| formula | case | functional | remark | Zn 1s binding energy shift without final-state effects, relative to the Zn average in the defect-free film [eV] | Zn 1s binding energy shift without final-state effects, relative to the same atom in the absence of the defect [eV] |
|---|---|---|---|---|---|
| amorphous InGaZnO₄ quenched at 3 K/ps | Zn atom (bonded to 4 O; 3.35 Å from the defect) at interstitial H (charge -1; as a hydroxyl; nearest metals Ga at 2.4 Å, Zn at 2.5 Å, Zn at 2.6 Å, In at 2.7 Å and In at 2.8 Å) | r2SCAN | not checked against measurements; a learned potential made the glass; metals trap two of the electrons, and in HSE06 such forms are almost never as stable as charge +1; includes a lasting rearrangement of the glass; without the cell's charged background, about 0.2 eV higher per unit of positive charge; with the core hole its sign may differ | 0.31 | 0.05 |